DFT (LDA) predicts that Hg2Zn5S6Te [R3m, No. 160] (+1% biaxial strain in the (0001) plane) has an atomic volume of 22 Å³ per atom.